oxygen vacancy in amorphous In–Ga–Zn–O (In:Ga:Zn = 3:2:1) (E_F at CBM, ½O2 as reference state, 174-atom structure no. 2) was studied in DD-PBE0 (remark: a learned potential made the glass; not checked against measurements), where its E_form (q = 0, most stable site) equals 1.57 eV.

an O vacancy in amorphous In-Zn oxide (In:Zn = 1:1) (162-atom sample no. 4, Fermi level at the conduction band minimum, against ½O2) was studied in HISS (remark: a learned potential made the glass; not checked against measurements), where its E_form (q = +2, most stable site) equals 2.33 eV and its E_form (q = 0, most stable site) equals 2.29 eV.

Within HSE06 (relaxed in HSE06), oxygen vacancy in amorphous indium–zinc oxide (In:Zn atomic ratio 2:1) (E_F at CBM, ½O2 as reference state, 168-atom structure no. 6) (remark: a learned potential made the glass; not checked against measurements) is found to have an E_form (q = +2, most stable site) of 1.64 eV and an E_form (q = 0, most stable site) of 2.28 eV.

Within r²SCAN, oxygen vacancy in low-density amorphous InGaZnO4 (4.75 g/cm³) (E_F at CBM, ½O2 as reference state, 168-atom structure no. 8) (remark: a learned potential made the glass; not checked against measurements; corrected for the glass's own relaxation) is found to have an E_form (q = +2, most stable site) of 2.40 eV.